Ru solute atom at the Σ9 (221) symmetric tilt grain boundary about the [1-10] axis in body-centred cubic Mo, one solute atom per 0.89 nm²
functional: r2SCAN meta-GGA
remark: only its sign was checked against measurements
Rice-Wang change in work of separation per solute atom, solute at its most stable site on either fracture surface (negative if embrittling): 0.57 eV
solute-induced change in work of separation, with the solute at its most stable site on either fracture surface: 0.10 J/m^2

interstitial B at the Σ5 (310)[001] symmetric tilt grain boundary in θ-CuAl2, one solute atom per 0.91 nm²
functional: r2SCAN meta-GGA
remark: not checked against measurements
effect of solute on work of separation, per solute atom, Rice-Wang (positive = cohesion-enhancing, negative = embrittling), without solute rearrangement to other surface sites: -0.19 eV
ΔW$_{sep}$ (solute at its as-cleaved surface site): -0.03 J/m^2
E$_{seg}$^FS of an interstitial solute from bulk CuAl$_{2}$, solute kept at its as-cleaved position (negative = bound): -0.51 eV

C at the Σ9 (111)/(-1-15)[1-10] asymmetric tilt grain boundary in fcc Cu, one solute atom per 1.00 nm²
functional: DFT (PBEsol)
remark: only its sign in r2SCAN was checked against measurements
Rice-Wang change in work of separation per solute atom, solute at its most stable site on either fracture surface (negative if embrittling): -0.32 eV

P solute atom at the [0001]-tilt Σ7 (21-30) symmetric GB in hexagonal close-packed Ru, one solute atom per 0.61 nm²
functional: r2SCAN meta-GGA
remark: only its sign was checked against measurements; the host has moments that may be an artifact
Rice-Wang change in work of separation per solute atom, solute at its most stable site on either fracture surface (negative if embrittling): -1.08 eV
solute-induced change in work of separation, with the solute at its most stable site on either fracture surface: -0.28 J/m^2

interstitial O at the coincidence interface of B20 CoSi(001) with bcc Ta(110), one solute atom per 1.15 nm², matched at 6:15 surface cells, rotated by 1°, Ta strained by 2.7% and -3.2%
functional: DFT (PBEsol)
remark: the same calculation in r2SCAN missed its lab check; an idealized interface, with no sites tried inside the Ta; the interface was relaxed in a higher electronic state; the conductor would break within itself first
solute-induced change in the work of separation per solute atom in the Rice-Wang model, solute on the Ta side after fracture (negative = embrittling): -1.07 eV

Co segregant at the Σ11 (113)[1-10] STGB in fcc Rh, one solute atom per 0.84 nm²
functional: r2SCAN meta-GGA
remark: only its sign was checked against measurements
effect of solute on work of separation, per solute atom, Rice-Wang (positive = cohesion-enhancing, negative = embrittling), without solute rearrangement to other surface sites: -0.13 eV
ΔW$_{sep}$ (solute at its as-cleaved surface site): -0.02 J/m^2